Calculated properties

Ir3CuAl4 (P2/m) by PBEsol => density of states within about 0.2 eV of the Fermi level 0.346 states/eV per atom